Simulation summary

Task: estimate the HSE06 result for Cs2KYF6 in Fm-3m.
Answer: calculated band gap 8.61 eV

Task: estimate the r2SCAN result for Ta6Co16Si7 in Fm-3m.
Answer: magnetic moment 0.00 μB/atom

Q: What does PBE give for CrRu2Ir5 in Cmmm?
A: The density is 18.00 g/cm³, the energy above competing phases is 56 meV/atom, the cohesive energy is 6.87 eV/atom and the states at Fermi level is 0.98 per eV per atom.

Task: estimate the r2SCAN+D3 result for beta-BiI in C2/m.
Answer: formation energy -0.33 eV/atom
As measured, it has a formation enthalpy of -13.33 kcal/mol (298 K).

Q: What does r2SCAN+rVV10 give for CsCoFeO4 in I-4?
A: The volume is 19.3 Å³/atom.

Task: estimate the PBE result for HfTa2Co2Si3 in Cmcm.
Answer: volume 14.3 Å³/atom

Q: What does r2SCAN give for LiNbN2 in R-3m?
A: The density is 5.10 g/cm³, the energy above competing phases is 42 meV/atom and the cohesive energy is 5.50 eV/atom.

Q: What does r2SCAN give for BaMgZnBi2 in P3m1?
A: The volume is 32.6 Å³/atom.

Q: What does r2SCAN give for GdAgAl in P-62m?
A: The magnetic moment is 2.57 μB/atom.

Q: What does PBEsol give for LiPtCrO4 in Imma?
A: The formation energy is -1.48 eV/atom.

Q: What does PBE give for HfCuGa in P-6m2?
A: The bulk modulus is 127 GPa.

Q: What does r2SCAN+D4 give for phosphorus(V) sulfide in R-3?
A: The volume is 26.7 Å³/atom.

Q: What does PBE give for LaNiB in P213?
A: The volume is 16.2 Å³/atom.

Task: estimate the BEEF-vdW result for LiAgBa2Br6 in C2/m.
Answer: formation energy -1.77 eV/atom

Task: estimate the r2SCAN result for KAsSeS in Cm (temperature: 300, doping: 20).
Answer: complexity factor with 10²⁰ electrons per cm³ at 300 K 1.9, ratio of the best axis's peak power factor with electrons at 300 K to the worst axis's at that doping 26.6, complexity factor with 10²⁰ holes per cm³ at 300 K 1.9 and ratio of the best axis's peak power factor with holes at 300 K to the worst axis's at that doping 13.6

Q: What does HSE06 give for CaBe4CN2 in P4/mmm?
A: The calculated least direct gap is 2.22 eV.